Calculated properties

Compound & Space group & System & Functional & Remark & Result & observed \\
\hline
In6PAs5 & No. 8 & neutral As monovacancy (site 5 of 5), supercell of 36 atoms & GGA-PBEsol & - & calculated maximum bandgap in the neighbourhood of the Fermi energy 0.272 eV; calculated highest occupied to lowest unoccupied eigenvalue gap 0.000 eV & - \\
Mg3GaAlO6 & R3m & - & HSE03 & - & calculated maximum bandgap in the neighbourhood of the Fermi energy 4.569 eV; calculated highest occupied to lowest unoccupied eigenvalue gap 4.569 eV & - \\
SnSeO4 & No. 62 & In atom occupying a Sn lattice site, 1 of 4 replaced & GGA-PBEsol & - & calculated maximum bandgap in the neighbourhood of the Fermi energy 0.872 eV; calculated highest occupied to lowest unoccupied eigenvalue gap 0.194 eV & - \\
tin diselenide & - & neutral Se monovacancy in a sheet, supercell of 36 atoms & HSE & - & calculated maximum bandgap in the neighbourhood of the Fermi energy 1.163 eV; calculated highest occupied to lowest unoccupied eigenvalue gap 0.000 eV; total spin moment per cell 0.000 μB; maximum local spin moment 0.000 μB & - \\
beta-gallium nitride & - & S atom occupying a N lattice site, 1 of 16 replaced & GGA-PBE & - & calculated maximum bandgap in the neighbourhood of the Fermi energy 1.271 eV; calculated highest occupied to lowest unoccupied eigenvalue gap 0.000 eV & undoped GaN (cubic, F-43m): band gap 3.3 eV \\
Ba2SnTiO6 & No. 225 & neutral native O interstitial, supercell of 30 atoms & PBE0 & - & calculated maximum bandgap in the neighbourhood of the Fermi energy 4.898 eV; calculated highest occupied to lowest unoccupied eigenvalue gap 4.898 eV & - \\
Li6SbAs & R-3m & neutral As vacancy, 32-atom cell & HSE & doubtful & calculated maximum bandgap in the neighbourhood of the Fermi energy 0.444 eV; total spin moment per cell 1 μB & - \\
chalcopyrite lithium indium telluride & No. 122 & neutral native Li interstitial, supercell of 32 atoms & vdW-DF-C09 & - & calculated maximum bandgap in the neighbourhood of the Fermi energy 1.187 eV; calculated highest occupied to lowest unoccupied eigenvalue gap 0.000 eV & undoped LiInTe2 (chalcopyrite, I-42d): band gap 1.46 eV \\
Li2TaNbO6 & R3 & neutral Nb vacancy, 40-atom cell & GGA-PBE & - & calculated maximum bandgap in the neighbourhood of the Fermi energy 2.929 eV; calculated highest occupied to lowest unoccupied eigenvalue gap 0.000 eV & - \\
In2Ga2SSe3 & No. 156 & - & LDA & - & calculated maximum bandgap in the neighbourhood of the Fermi energy 0.377 eV; calculated highest occupied to lowest unoccupied eigenvalue gap 0.377 eV & - \\
LuScNi2Sb2 & No. 160 & - & r²SCAN & - & calculated maximum bandgap in the neighbourhood of the Fermi energy 0.310 eV; calculated highest occupied to lowest unoccupied eigenvalue gap 0.310 eV & - \\
Cs2RbTaO8 & I-42m & As substituting for O (7-fold site), 1 in 16 & r2SCAN+D3(BJ)-ATM & - & calculated maximum bandgap in the neighbourhood of the Fermi energy 1.627 eV; calculated highest occupied to lowest unoccupied eigenvalue gap 1.440 eV & - \\
Ag2InGaO4 & No. 10 & neutral Ga on the Ag site (site 2 of 2), supercell of 32 atoms & PBEsol+D3(BJ) & doubtful & calculated maximum bandgap in the neighbourhood of the Fermi energy 0.872 eV; calculated highest occupied to lowest unoccupied eigenvalue gap 0.872 eV & - \\
tin disulfide & No. 141 & - & HSE & - & calculated maximum bandgap in the neighbourhood of the Fermi energy 2.013 eV; calculated highest occupied to lowest unoccupied eigenvalue gap 2.013 eV & SnS2 (P-3m1): band gap 2.1 eV (n-type) \\
yttrium oxychloride & No. 129 & - & SCAN & - & calculated maximum bandgap in the neighbourhood of the Fermi energy 5.406 eV; calculated highest occupied to lowest unoccupied eigenvalue gap 5.406 eV & - \\
AgAuO & Cmme & neutral Au-on-Ag antisite, 24-atom cell & HSE06@PBE & - & calculated maximum bandgap in the neighbourhood of the Fermi energy 1.579 eV; calculated highest occupied to lowest unoccupied eigenvalue gap 1.579 eV & - \\
YNbO4 & P2/c & neutral Li interstitial, 24-atom cell & GGA-PBEsol & - & calculated maximum bandgap in the neighbourhood of the Fermi energy 3.598 eV; calculated highest occupied to lowest unoccupied eigenvalue gap 0.000 eV & undoped YNbO4 (C2/c): optical gap 4.3 eV (luminescence excitation spectrum) \\
Mg3ZnSiGeO8 & No. 156 & neutral O monovacancy (site 3 of 4), supercell of 28 atoms & PBE0@PBE & - & calculated maximum bandgap in the neighbourhood of the Fermi energy 4.340 eV; calculated highest occupied to lowest unoccupied eigenvalue gap 4.340 eV & - \\
SnGe2SeTe2 & P3m1 & Sb substituting for Te (3-fold site), 1 in 8 & GGA-PBEsol & - & calculated maximum bandgap in the neighbourhood of the Fermi energy 0.319 eV; calculated highest occupied to lowest unoccupied eigenvalue gap 0.000 eV & - \\
aluminum phosphate & No. 82 & Si atom occupying an Al lattice site, 1 of 5 replaced & r2SCAN+rVV10 & - & calculated maximum bandgap in the neighbourhood of the Fermi energy 6.241 eV; calculated highest occupied to lowest unoccupied eigenvalue gap 0.000 eV & undoped AlPO4 (phase not stated): optical gap 8.1 eV \\
Bi2InSbS2Te4 & - & Pb atom occupying a Bi lattice site (site 2 of 2) in a sheet, 1 of 4 replaced & HSE & doubtful & calculated maximum bandgap in the neighbourhood of the Fermi energy 1.109 eV; total spin moment per cell 0.500 μB; maximum local spin moment 0.061 μB & - \\
Al4As3P & No. 215 & Sn atom occupying an Al lattice site, 1 of 16 replaced & r2SCANh & - & calculated maximum bandgap in the neighbourhood of the Fermi energy 1.855 eV; calculated highest occupied to lowest unoccupied eigenvalue gap 0.000 eV & - \\
MgZnHf2O6 & R3 & - & HSE06@PBE & - & calculated maximum bandgap in the neighbourhood of the Fermi energy 5.799 eV; calculated highest occupied to lowest unoccupied eigenvalue gap 5.799 eV & - \\
CdHgTe2 & No. 160 & neutral Hg on the Te site (next to 3 Cd and 1 Hg), supercell of 28 atoms & PW91 & - & calculated maximum bandgap in the neighbourhood of the Fermi energy 0.230 eV; calculated highest occupied to lowest unoccupied eigenvalue gap 0.214 eV & - \\